RPBE//rev-vdW-DF2 predicts that H₂O adsorbed on the (111) surface of rhodium precovered with 1.3 hfac per nm² (1.57 nm² cell, hfac: hexafluoroacetylacetonate) (remark: the same calculation in rev-vdW-DF2 missed its lab check on clean surfaces; the clean surface's cell may differ in width) has a change in adsorption energy from the clean surface (positive if weaker) of -0.42 eV.
rev-vdW-DF2 gives Ru(dmpd)2 adsorbed on Ru(10-15) precovered with 11.8 H per nm² (1.69 nm² cell, dmpd: 2,4-dimethylpentadienyl) (remark: this method missed its lab check on clean surfaces; an adsorbed state may be short-lived; it binds differently on the clean surface) a change in adsorption energy from the clean surface (positive if weaker) of 2.35 eV.
RPBE//rev-vdW-DF2 predicts that CH₃CH(CH₃)OH on CO-precovered Mo(110) (10.7 CO/nm²) (slab area 1.12 × 10⁻¹⁴ cm² per cell) (remark: the same calculation in rev-vdW-DF2 missed its lab check on clean surfaces; it binds differently on the clean surface) has a change in adsorption energy from the clean surface (positive if weaker) of 0.25 eV.